Zr2Nb2CN3 [R3m], (11-20) surface, 6.4 Å film / r2SCAN+D3(BJ)-ATM / E_surf 3.01 J/m^2
tetragonal AuAg2Sn(100) surface [No. 119], film 6.5 angstroms in thickness / DFT-HSE06 / work function φ 4.25 eV
orthorhombic Ru3CuAl6 [No. 38], neutral Al monovacancy (V_{Al}) (site 3 of 6), periodic cell with 30 atoms / DFT-r2SCAN / average displacement of first-nearest-neighbor atoms away from the defect site -0.051 Å / displacement d_max of the most displaced host atom 0.208 Å
rhombohedral Sn2HfSiO6 [No. 146], ultrathin sheet, 1-layer-thick film / DFT (LDA) / ionization energy 5.75 eV
monoclinic ordered InTa0.5Nb0.5O4 [No. 3] / DFT-r2SCAN / E_f -2.61 eV per atom
ErTiGe, (001) film, about 8 Å thick, with Y for the outermost Er / HISS / calculated band gap 0.00 eV
monoclinic ordered SrPtGa0.5Al0.5 [No. 15], neutral Ga monovacancy (V_{Ga}), supercell size: 24 atoms, reference: pure elements / PET-OMat-S (machine-learned potential) / ΔEf 1.28 eV
monoclinic Pt3SSe2Te3 [No. 8], ultrathin sheet, thickness of 2 layers / DFT-HSE06 / calculated band gap 0.00 eV
tetragonal Nb3Cu [No. 129], neutral Cu-on-Nb antisite defect (Cu_{Nb}) (next to 1 Cu and 13 Nb), supercell of 32 atoms, under copper-rich conditions / r2SCAN+SOC (remark: doubtful: it includes the strain energy of another functional's geometry) / ΔEf 0.69 eV
tetragonal IrPt3(100) surface [No. 129], film 5.5 angstroms in thickness / HSEsol / calculated band gap 0.00 eV
hexagonal BaZnSn [No. 194], Ga at the Zn position (Ga_{Zn}), 1 out of 8 / DFT-PBEsol / substitutional energy -0.17 eV
C14 HfMn2 [P63/mmc] / PBEsol+DMFT / largest local d moment surviving at long times in the paramagnet 0.975 μB / largest unscreened (instantaneous) d-shell local moment 2.281 μB
tetragonal SrH4N2(001) surface [No. 141], film 10.9 angstroms in thickness / PBEsol+D3(BJ) / electron affinity 1.86 eV
tetragonal ordered Mg0.5Zn0.25Cd0.25S0.75Se0.25 [No. 123] / DFT-r2SCAN / bulk modulus K 81 GPa
W2FeB2 [P4/mbm], Cu substituting for Fe, 1 in 6 / MS-PBEl / electronic DOS in a window of about ±0.4 eV centered on the Fermi energy 0.418 states/eV per atom / spin polarization near EF -9.55 % / net spin magnetization integrated over the cell 9.663 μB / maximum spin magnetic moment on a single atom 1.786 μB
Sc4InBiN2 [P-6m2], neutral Sc vacancy (site 1 of 2), 32-atom cell, from the pure elements / DFT-HSE06 (remark: doubtful: it includes the strain energy of another functional's geometry) / ΔEf 2.09 eV
IrBi2 [C2/m] / vdW-DF / electronic DOS in a window of about ±0.2 eV centered on the Fermi energy 0.503 states/eV per atom
tetragonal Mg2ZnN2 [No. 139] / PET-OMat-S+D3(BJ) (machine-learned potential) / E_f -0.61 eV per atom
tetragonal V4Ru4Ni5 [No. 87] / DFT-PBEsol (remark: without LO-TO splitting) / top zone-centre optical mode 283 cm⁻¹
tetragonal LaPdAuGe2(100) surface [No. 129], film 6.6 angstroms in thickness / DFT-r2SCAN / mean nearest-neighbour distance 2.658 Å / film thickness measured between the outermost atomic centers 4.667 Å / min. internuclear distance 2.446 Å
monoclinic AgGaOS(001) surface [No. 14], film 11.6 angstroms in thickness / HLE16 / electron affinity 5.24 eV
tetragonal NbAu4Ag [No. 123], neutral Ag monovacancy (V_{Ag}), periodic cell with 24 atoms / DFT-r2SCAN / average displacement of first-nearest-neighbor atoms away from the defect site -0.035 Å / displacement d_max of the most displaced host atom 0.052 Å
TiRh [Cmcm], (001) surface, 8.5 Å film / DFT-r2SCAN / mean nearest-neighbour distance 2.534 Å / film thickness measured between the outermost atomic centers 6.527 Å / min. internuclear distance 2.473 Å
tetragonal Ti4MoC4(100) surface [No. 87], film 13.5 angstroms in thickness / DFT-PBEsol / E_surf 2.81 J/m^2